Simulation summary

## rhombohedral ZnPb4S4Se in R3m
GGA-PBEsol results
average volume per atom: 30.7 A^3/atom

## CsAuF6 in R-3m, -1% biaxial strain in the (0001) plane
PBE0-1/3+SOC results
average volume per atom: 19.3 A^3/atom